First-principles data

compound; symmetry; system; method; remark; result
Ni₂CoGa; F4̄3m; -; SevenNet-l3i5 (machine-learned potential); doubtful: the cell is unstable against strain in DFT; "elastic stiffness constant C11 174.4 GPa; elastic stiffness constant C12 181.3 GPa; elastic stiffness constant C44 113.4 GPa"
K2TiH6; P-62m; -; DFT-PBEsol; -; conduction-band effective mass 2.27 mₑ
Na₂ScBiS₄; P2/m; -; r2SCAN+D3(BJ)-ATM; doubtful; conduction-band effective mass 0.91 mₑ
Fe₂NiRu₅; I4/mmm; -; WC; -; density of states within about 0.2 eV of the Fermi energy 1.249 states/eV per atom
CaCd₂ZnSe₄; R3m; -; MACE-MPA-0 (machine-learned potential); -; ΔH_f -0.90 eV atom⁻¹
Zr₃Ag₂PdAl₃; P6̄2m; -; DFT-PBEsol; -; "wavenumber of the lowest-lying optical phonon at the Brillouin zone centre (negative if imaginary) 114.1 1/cm; phonon-induced electrical resistivity parallel to the basal plane at 300 K 95.80 uOhm cm; c-axis electron-phonon resistivity at 300 K 35.92 uOhm cm; electron-phonon coupling parameter 0.269; conduction-electron mean free path at 300 K 4.660 nm"
KTlTeSe4; Cm; +0.8% biaxial strain in the (001) plane; r2SCAN+SOC; -; computed band-gap energy 0.89 eV
NaBiSTe; R3m; -; hybrid DFT (HSE06); -; computed direct gap E_g,dir 2.121 eV